DFT results

Within SevenNet-0 (machine-learned potential), the (100) surface of Ta-W compound TaW (Cmmm, orthorhombic) (8.1 Å film) is found to have a γ_surf of 3.3 J/m2.